Formula, Symmetry, Case, Theory, Remark, Isotropic ²⁷Al hyperfine coupling a [MHz], Axial ²⁷Al hyperfine coupling b (A∥ = a + 2b) [MHz]
alpha-Al2O3, R-3c, "Zn on Al's site next to a vacancy of O, charge 0, spin 1/2, about C1 symmetry, nucleus: Al with 5 O at 1.80 to 1.96 Å, 3.33 Å from the atom with the most spin", r2SCAN on HSE06 geometries, the isotropic part lacks core polarization, 30.5, 5.77
AlN, -, "V_Al–Si_Al pair, charge +1, spin 3/2, about C1 symmetry, nucleus: Al with 4 N at 1.87 to 1.89 Å, 1.88 Å from the atom with the most spin", DD-PBE0 on HSE06 geometries, the ground state is unsure; the isotropic part lacks core polarization, -9.45, 0.39